DFT results

VWS2Te2 (#156); BEEF-vdW; electronic DOS in a window of about ±0.2 eV centered on the Fermi energy 0.301 states/eV per atom; spin polarization near the Fermi level -67.56 %; maximum local spin moment 0.799 μ_B
Ba2Au (#164); vdW-DF2; average volume per atom 53.0 Å3/atom